Calculated properties

Within r2SCAN molecular dynamics, the recoil ejection of Al from the surface of bare Al(110) surface (kick along the outward normal to the Al atom, which has 7 Al-Al bonds to the surface and is outermost, 0.90 nm² cell at 0 K, one trajectory after a recoil of 4.102 eV) is found to have a force pulling the Al back (at 9.73 fs) of 1.12 eV/Å, a force pulling the Al back (at 20.57 fs) of 1.14 eV/Å, a force pulling the Al back (at 30.44 fs) of 1.00 eV/Å, a force pulling the Al back (at 43.45 fs) of 0.96 eV/Å, a force pulling the Al back (at 58.16 fs) of 0.98 eV/Å and a force pulling the Al back (at 72.36 fs) of 0.90 eV/Å.